With hybrid DFT (HSE06), we obtain for the (100) facet of Ba2HfSe4 (space group I4/mmm, No. 139) (12.8-Å-thick slab) a CBM depth below vacuum of 3.5 eV. Calculations on the (110) facet of LiHTe (space group Pmc2_1, No. 26) (11.2-Å-thick slab) with DFT (LDA) yield a CBM depth below vacuum of 3.1 eV. With hybrid DFT (HSE06), we obtain for the (11-20) facet of NaCuBrI (space group P3m1, No. 156) (10.8-Å-thick slab) a CBM depth below vacuum of 2.3 eV. With vdW-DF-cx, we obtain for the (110) facet of Sb2OS2 (space group Cmc2_1, No. 36) (11.1-Å-thick slab) a CBM depth below vacuum of 4.0 eV. With r2SCAN+D3(BJ), we obtain for a sheet of Pd2Se3 (space group Cmcm) (2 layers) a CBM depth below vacuum of 4.5 eV. Calculations on the (11-20) surface of RbScGeCl6 (space group P312) (13.3 Å film) with DFT (r2SCAN) yield a CBM depth below vacuum of 3.2 eV. With HSE06+D3, we obtain for a 2D sheet of InTe (space group R-3m, No. 166) (thickness of 3 layers) a CBM depth below vacuum of 4.0 eV. With HISS, we obtain for a 2D sheet of CdI2-type SiS2 (thickness of 2 layers) a CBM depth below vacuum of 4.7 eV. Calculations on the (10-10) facet of NaLuO2 (space group R-3m, No. 166) (3.8-Å-thick slab) with hybrid DFT (HSE06) yield a CBM depth below vacuum of 2.4 eV. Calculations on the (11-20) facet of KCuTe (space group P-6m2, No. 187) (15.4-Å-thick slab) with HLE16 yield a CBM depth below vacuum of 2.6 eV. Calculations on a thin film exposing the (100) face of Mg3Hf2TiN6 (~13 Å thick, indexed on the ordered crystal's axes, outermost Mg replaced by Ca) with HISS yield a CBM depth below vacuum of 1.2 eV. With DFT-PBEsol, we obtain for a (101) film of Ca3W2N6 (about 8 Å thick (on the ordered crystal's own axes)) a CBM depth below vacuum of 3.4 eV. With DFT (r2SCAN), we obtain for the (100) facet of BaZnO2 (space group Pnma, No. 62) (14.9-Å-thick slab) a CBM depth below vacuum of 1.4 eV. With HSE06+D3, we obtain for a sheet of CdBr2 (space group R-3m) (3 layers) a CBM depth below vacuum of 3.9 eV. Calculations on the (100) surface of MgSeO4 (space group I-4) (10.8 Å film) with DFT (r2SCAN) yield a CBM depth below vacuum of 4.6 eV. With rVV10, we obtain for the (010) surface of Li2S (space group Pnma) (5.6 Å film) a CBM depth below vacuum of 2.4 eV.